First-principles data

[r²SCAN] Li2ThS3 (C2/m): formation energy = -1.87 eV per atom
[r2SCAN+rVV10] P3Pd2S (P2_1): formation energy = -0.42 eV per atom
[r2SCAN+rVV10] InSbSe3 (C2/m): formation energy = -0.49 eV per atom
[r²SCAN] Al2BeGeN4 (I-42m): formation energy = -1.16 eV per atom
[HSE06+D3] brookite O2Ti (Pbca): formation energy = -3.19 eV per atom [lab value: formation enthalpy -941.8 kJ/mol (brookite, 298 K)]
[r2SCANh] As2Ge5Zn (P-4m2): formation energy = -0.10 eV per atom
[r2SCAN+rVV10] Lu2OSn (P4/nmm): formation energy = -2.04 eV per atom
[r2SCAN+rVV10] BiCuOS (P4/nmm): formation energy = -0.81 eV per atom
[r2SCAN+rVV10] TlInO2 (R-3m): formation energy = -1.40 eV per atom
[r2SCAN+rVV10] CaNiCo2O6 (Pnma): formation energy = -1.70 eV per atom
[r2SCAN+U] CrF6Ir (R-3): formation energy = -2.29 eV per atom
[r²SCAN] Br3CdK (R-3): formation energy = -1.42 eV per atom